{"formula": "Zn₃Hg₂SnS₆", "sg": "C2", "xc": "DFT (PBEsol)", "formation energy [eV per atom]": -0.37}
{"formula": "CdPb3Zn4Se8", "sg": "P3m1", "xc": "hybrid DFT (HSE06)", "theoretical band gap [eV]": 0.77}